First-principles data

According to PET-OMat-S (machine-learned potential), AlTaCo2 [P4/mmm, No. 123] has a ΔEf of -0.4 eV per atom. According to PBEsol, Al2NbTi5C4 [P3m1, No. 156] has a unit-cell parameter a of 3.064 Å, a c-axis lattice parameter of 18.52 Å, a volumetric mass density of 4.788 g/cc and a mean nearest-neighbour distance of 2.227 Å. At the PET-OMat-S (machine-learned potential) level, VGaSe4 [P1, No. 1] shows a bulk modulus K of 47 GPa. At the vdW-DF-C09 level, AgPt5 [P4/mmm, No. 123] shows a calculated energy band gap of 0.0 eV. At the PBEsol level, Al4Ga2P3As3 [P3m1, No. 156] shows an elastic Debye temperature θD of 408.1 K. At the r2SCAN+D3(BJ)-ATM level, KRuO3 [P21/c] shows a magnetization M of 0.2 μB/atom. According to PBEsol, CuInSn6 [R-3] (-3.6% uniaxial strain along [1-100]) (remark: doubtful) has a density of states N(E) averaged over approximately EF ± 0.2 eV of 0.453 states/eV per atom and an E_strain of 2.158 meV/atom. At the HSE06+D3 level, CO2-III [Cmce] (at 2 GPa) shows a maximum distance from C to its first-shell neighbors of 1.161 Å. At the HSE06 level, SnTaS2Se2 [P-3m1, No. 164] (remark: doubtful: it includes the strain energy of another functional's geometry) shows a ΔEf of -0.6 eV per atom. At the r2SCAN+D3(BJ) level, WVS3Se [P3m1, No. 156] shows a mean atomic volume of 18 A^3/atom. At the r²SCAN level, Cs2Te3 [Cmc21, No. 36] (-2% uniaxial strain along [100]) shows an effective mass of electrons of 0.44 m0. According to r2SCAN+rVV10, Ti2Mo2C3N [R-3m] has a ΔEf of -0.8 eV per atom. At the WC level, Sn2CdHg2S5 [R3m, No. 160] (remark: doubtful: it includes the strain energy of another functional's geometry) shows a ΔEf of -0.6 eV per atom. At the r²SCAN level, BiAgNa2S4 [P4/n, No. 85] (P-4 order with 33% unlike pairs) shows a calculated energy band gap of 0.0 eV. According to HSE06, NiCo2Mo3Si3 [P3m1, No. 156] (-2% uniaxial strain along [1-100]) has a mean atomic volume of 14 A^3/atom. At the r²SCAN level, MoTiN2 [R-3m, No. 166] shows a volumetric mass density of 7.286 g/cc, a mean nearest-neighbour distance of 2.115 Å, a unit-cell parameter a of 2.997 Å, a c-axis lattice parameter of 15.10 Å and an average Mo-site bond length (6 nearest neighbors) of 2.191 Å. According to rVV10, α-CF4 [C2/c] (at 8 GPa) (remark: doubtful) has a hole effective mass (harmonic mean over directions) of 5.977 m0. At the QSGW level, hexagonal GaInO3 shows a calculated energy band gap of 4.5 eV. In the lab, GaInO3 (β-Ga2O3 type, C2/m) shows a band gap of 3.3 eV (approximate). According to GAM, Ta2BiInO8 [I-4, No. 82] has a hole effective mass (harmonic mean over directions) of 2.296 m0. At the SCAN level, InBiF6 [R-3, No. 148] (remark: doubtful: it includes the strain energy of another functional's geometry) shows a ΔEf of -2.6 eV per atom. According to MS-B86bl, Sc5Sb4S [Immm] has a density of states N(E) averaged over approximately EF ± 0.2 eV of 0.259 states/eV per atom. According to r2SCAN+SOC, IrCuAl2 [Cmme] (at 6 GPa) has a mean atomic volume of 13 A^3/atom. At the PBEsol level, CoIrLaSi2 [I-4m2, No. 119] shows a mean atomic volume of 16 A^3/atom. According to PBEsol, Al7InAs7P [Cm, No. 8] (at 8 GPa) has a hole effective mass (harmonic mean over directions) of 0.291 m0. At the MACE-MPA-0 (machine-learned potential) level, NiCo4Ru2 [R3m, No. 160] shows an elastic stiffness constant C44 of 110.5 GPa, a ν_VRH of 0.268, an isotropic aggregate VP of 6.282 km/s, a vt (polycrystal) of 3.536 km/s and an elastic Debye temperature θD of 511.2 K. According to PBEsol, CaCu2SiTe4 [I-42m, No. 121] has a wavenumber of the lowest-lying optical phonon at the Brillouin zone centre (negative if imaginary) of 12.14 cm^-1. At the PBEsol+DMFT level, Mn4LaCaAs4 [P4/mmm, No. 123] shows a largest local d moment surviving at long times in the paramagnet of 3.470 μB and a largest instantaneous d-shell moment m_inst of 3.640 μB. At the r2SCAN+rVV10 level, VSi2C3 [Cm, No. 8] (remark: doubtful: it includes the strain energy of another functional's geometry) shows an energy per atom referenced to the Cmc21-ordered phase with 44% unlike pairs of 14.23 meV/atom. According to r²SCAN, ZrSi2 [Cmcm, No. 63] (+2.25% uniaxial strain along [100], other dimensions held) (remark: doubtful: the k-mesh, or the interpolation on it, may be too coarse) has a density of states N(E) averaged over approximately EF ± 0.2 eV of 0.256 states/eV per atom. According to r²SCAN, MoZrSi [I4/mmm, No. 139] has a bulk modulus K of 174 GPa. According to PBEsol, CrCu3 [Pmmn] has a unit-cell parameter a of 4.190 Å, a lattice constant b of 5.236 Å, a c-axis lattice parameter of 4.419 Å, a volumetric mass density of 8.313 g/cc, a mean nearest-neighbour distance of 2.526 Å and a smallest first-neighbour distance of copper of 2.518 Å. At the PBEsol+D3(BJ) level, Zn5Ag [F-43m, No. 216] (remark: doubtful: it includes the strain energy of another functional's geometry) shows a ΔEf of 0.0 eV per atom.